r2SCAN meta-GGA predicts that an H that isn't a hydroxyl's at interstitial H (charge 0; with a neutral H atom or a hole on O) in amorphous In-Ga-O with In:Ga = 1:5 (remark: not checked against measurements; a learned potential made the glass; such forms are almost never the stable ones; most sites aren't minima in HSE06) has an isotropic ¹H hyperfine coupling (mean over 5 sites) of 1233 MHz, an isotropic ¹H hyperfine coupling (lowest of 5 sites) of 1114 MHz, an isotropic ¹H hyperfine coupling (highest of 5 sites) of 1324 MHz and a scatter (1σ) of the isotropic ¹H hyperfine coupling (over 5 sites) of 81 MHz.